First-principles data

According to PBEsol, CaNiGeSi2 (I4mm, No. 107) has a C33 of 176.8 GPa, a C44 of 59.43 GPa, a directionally averaged bare plasma frequency of 4.573 eV, an ab-plane unscreened plasma frequency of 4.952 eV, an unscreened plasma frequency along c of 3.700 eV and an orientationally averaged ρλ figure of merit of 16.63 10⁻¹⁶ Ω m².
At the PBEsol level, tantalum diarsenide (P6422, No. 181) shows a C33 of 198.0 GPa, a C44 of 35.26 GPa, a ν (Hill average) of 0.342, a polycrystalline longitudinal sound velocity of 4.582 km s⁻¹, a S-wave velocity of the polycrystalline material of 2.245 km s⁻¹ and an elastic Debye temperature θD of 295.6 K.
At the HSE06 level, Hf5Pd (P4/mmm, No. 123) shows a C33 of 162.4 GPa, a C44 of 73.67 GPa, a ν (Hill average) of 0.279, a polycrystalline longitudinal sound velocity of 3.884 km s⁻¹, a S-wave velocity of the polycrystalline material of 2.149 km s⁻¹ and an elastic Debye temperature θD of 257.3 K.
At the PBEsol level, TaAgGa2 (P4/mmm, No. 123) shows a C33 of 214.1 GPa, a C44 of 60.34 GPa, a ν (Hill average) of 0.329, a polycrystalline longitudinal sound velocity of 4.477 km s⁻¹, a S-wave velocity of the polycrystalline material of 2.259 km s⁻¹ and an elastic Debye temperature θD of 300.5 K.
At the PBEsol level, Ti4AlC2Se (P-6m2, No. 187) shows a C33 of 294.6 GPa, a C44 of 130.8 GPa, a ν (Hill average) of 0.183, a polycrystalline longitudinal sound velocity of 8.042 km s⁻¹, a S-wave velocity of the polycrystalline material of 5.007 km s⁻¹ and an elastic Debye temperature θD of 692.2 K.
According to PBEsol, HgGaS2 (I4/mcm, No. 140) has a C33 of 100.3 GPa, a C44 of 11.96 GPa, a ν (Hill average) of 0.323, a polycrystalline longitudinal sound velocity of 3.190 km s⁻¹, a S-wave velocity of the polycrystalline material of 1.630 km s⁻¹ and an elastic Debye temperature θD of 195.0 K.
At the HSE06 level, YRuRhAs2 (I-4m2, No. 119) shows a C33 of 247.0 GPa, a C44 of 61.82 GPa, a ν (Hill average) of 0.292, a polycrystalline longitudinal sound velocity of 5.515 km s⁻¹, a S-wave velocity of the polycrystalline material of 2.989 km s⁻¹ and an elastic Debye temperature θD of 385.9 K.
According to rVV10, Pt3SSe2Te3 (P3m1, No. 156) has a C33 of 44.21 GPa, a C44 of 23.82 GPa and a ν (Hill average) of 0.280.